First-principles data

At the r2SCAN+rVV10 level, diethylzinc adsorbed on a full inhibitor layer of (dimethylamino)trimethylsilane (bound by SiMe3(NMe2) + H* → SiC3H9* + C2H7N; 2.8 per nm²) on amorphous SiO2 with 4.1×10¹⁴ OH/cm² (1.45 nm² surface unit cell) (remark: one patch of a glass that a learned potential made; the slab has a lower form) shows a closest approach of the molecule's Zn to any inhibitor H atom of 2.63 Å, a precursor Zn height relative to the top of the undisturbed layer (highest heavy atom) of 0.4 Å and a net Bader charge on the adsorbed molecule of 0.00 e.